compound & symmetry & functional & bulk modulus [GPa] \\
\hline
Ge1 Hf1 O8 Sn2 & Cmm2, no. 35 & GGA-PBEsol & 207 \\